Simulation summary

- beta-Mn2V2O7 (space group C2/m), -0.8% biaxial strain in the (001) plane: HSE06 lowest optical phonon at the zone centre (negative if imaginary) 89.32 cm⁻¹
- Hf2TiSiO8 (space group P2/m): MS1 (remark: doubtful: it includes the strain energy of another functional's geometry) energy of formation -3.20 eV/atom